First-principles data

Task: estimate the DFT-r2SCAN result for La on Hf's site next to interstitial H in monoclinic HfO2 [P21/c] (in its lowest form at each charge) (remark: not checked against measurements).
Answer: lowest principal value of the elastic dipole (positive if it expands the crystal) (charge -2, Fermi level at the valence band top) 16.8 eV, middle principal value of the elastic dipole (positive if it expands the crystal) (charge -2, Fermi level at the valence band top) 18.9 eV and highest principal value of the elastic dipole (positive if it expands the crystal) (charge -2, Fermi level at the valence band top) 28.1 eV

Q: What does DFT-r2SCAN give for the Si-F pair (Si_C–F_i) in 4H-silicon carbide (lowest formation energy configuration for each q) (remark: not checked against measurements)?
A: The lowest principal value of the elastic dipole (positive if it expands the crystal) (charge +1, Fermi level at the valence band top) is 28.2 eV, the middle principal value of the elastic dipole (positive if it expands the crystal) (charge +1, Fermi level at the valence band top) is 30.6 eV and the highest principal value of the elastic dipole (positive if it expands the crystal) (charge +1, Fermi level at the valence band top) is 38.0 eV.

Task: estimate the DFT-HSE06 result for Au on Si's site next to interstitial Fe in diamond cubic Si [Fd-3m] (in its lowest form at each charge) (remark: the spin is unsure).
Answer: lowest principal value of the elastic dipole (positive if it expands the crystal) (charge -1, Fermi level at the valence band top) 3.4 eV, middle principal value of the elastic dipole (positive if it expands the crystal) (charge -1, Fermi level at the valence band top) 5.7 eV and highest principal value of the elastic dipole (positive if it expands the crystal) (charge -1, Fermi level at the valence band top) 8.0 eV

Task: estimate the DFT-HSE06 result for Li on Be's site next to interstitial H in wurtzite BeO [P63mc] (in its lowest form at each charge) (remark: the pair may not be bound; not checked against measurements).
Answer: lowest principal value of the elastic dipole (positive if it expands the crystal) (charge -2, Fermi level at the valence band top) 10.0 eV, middle principal value of the elastic dipole (positive if it expands the crystal) (charge -2, Fermi level at the valence band top) 21.8 eV and highest principal value of the elastic dipole (positive if it expands the crystal) (charge -2, Fermi level at the valence band top) 22.6 eV

Q: What does DFT-r2SCAN give for the Y-H pair (Y_La–H_i) in hexagonal lanthana (lowest formation energy configuration for each q) (remark: not checked against measurements)?
A: The lowest principal value of the elastic dipole (positive if it expands the crystal) (charge +1, Fermi level at the valence band top) is -4.4 eV, the middle principal value of the elastic dipole (positive if it expands the crystal) (charge +1, Fermi level at the valence band top) is 0.0 eV and the highest principal value of the elastic dipole (positive if it expands the crystal) (charge +1, Fermi level at the valence band top) is 1.5 eV.

Q: What does DFT-r2SCAN give for the NV center (N_C–v_C) in carbon (C) [#227] (minimum-energy geometry along the jump path) (remark: a rival form or path lies close; this method missed its lab check)?
A: The lowest principal value of the elastic dipole (positive if it expands the crystal) (charge -1, Fermi level at the valence band top) is -4.1 eV, the middle principal value of the elastic dipole (positive if it expands the crystal) (charge -1, Fermi level at the valence band top) is -4.1 eV and the highest principal value of the elastic dipole (positive if it expands the crystal) (charge -1, Fermi level at the valence band top) is 7.9 eV.

Task: estimate the DD-r2SCAN result for the Si-Zr pair (Si_Al–Zr_Al) in wurtzite aluminum nitride [#186] (lowest formation energy configuration for each q) (remark: the pair may not be bound; not checked against measurements).
Answer: lowest principal value of the elastic dipole (positive if it expands the crystal) (charge +2, Fermi level at the valence band top) 1.6 eV, middle principal value of the elastic dipole (positive if it expands the crystal) (charge +2, Fermi level at the valence band top) 4.5 eV and highest principal value of the elastic dipole (positive if it expands the crystal) (charge +2, Fermi level at the valence band top) 14.8 eV

Task: estimate the DD-r2SCAN result for the B-Ti pair (B_Si–Ti_Hf) in zircon-type hafnium orthosilicate (lowest formation energy configuration for each q) (remark: not checked against measurements).
Answer: lowest principal value of the elastic dipole (positive if it expands the crystal) (charge -1, Fermi level at the valence band top) -18.2 eV, middle principal value of the elastic dipole (positive if it expands the crystal) (charge -1, Fermi level at the valence band top) -17.5 eV and highest principal value of the elastic dipole (positive if it expands the crystal) (charge -1, Fermi level at the valence band top) -17.2 eV

Q: What does DFT-r2SCAN give for the Mg-vacancy pair (Mg_Ga–v_As) in zinc blende gallium(III) arsenide [#216] (lowest formation energy configuration for each q) (remark: the spin is unsure)?
A: The lowest principal value of the elastic dipole (positive if it expands the crystal) (charge -2, Fermi level at the valence band top) is -14.7 eV, the middle principal value of the elastic dipole (positive if it expands the crystal) (charge -2, Fermi level at the valence band top) is -12.2 eV and the highest principal value of the elastic dipole (positive if it expands the crystal) (charge -2, Fermi level at the valence band top) is -0.1 eV.

Task: estimate the DD-r2SCAN result for the F-vacancy pair (F_O–v_O) in alpha-quartz germania (lowest formation energy configuration for each q) (remark: not checked against measurements).
Answer: lowest principal value of the elastic dipole (positive if it expands the crystal) (charge -1, Fermi level at the valence band top) -10.0 eV, middle principal value of the elastic dipole (positive if it expands the crystal) (charge -1, Fermi level at the valence band top) -2.5 eV and highest principal value of the elastic dipole (positive if it expands the crystal) (charge -1, Fermi level at the valence band top) 0.0 eV

Q: What does DD-r2SCAN give for P on Si's site next to a vacancy of Si in ZrSiO4 [I41/amd] (in its lowest form at each charge) (remark: not checked against measurements)?
A: The lowest principal value of the elastic dipole (positive if it expands the crystal) (charge -3, Fermi level at the valence band top) is 14.2 eV, the middle principal value of the elastic dipole (positive if it expands the crystal) (charge -3, Fermi level at the valence band top) is 14.5 eV and the highest principal value of the elastic dipole (positive if it expands the crystal) (charge -3, Fermi level at the valence band top) is 20.5 eV.

Q: What does DD-r2SCAN give for the Mg-W pair (Mg_Hf–W_Hf) in ordered Hf0.5Zr0.5O2 [#7] (ordered phase of the alloy, minimum-energy defect configuration at each q) (remark: the supercell may bias an open shell's anisotropy; not checked against measurements)?
A: The lowest principal value of the elastic dipole (positive if it expands the crystal) (charge -2, Fermi level at the valence band top) is -4.7 eV, the middle principal value of the elastic dipole (positive if it expands the crystal) (charge -2, Fermi level at the valence band top) is 1.4 eV and the highest principal value of the elastic dipole (positive if it expands the crystal) (charge -2, Fermi level at the valence band top) is 3.0 eV.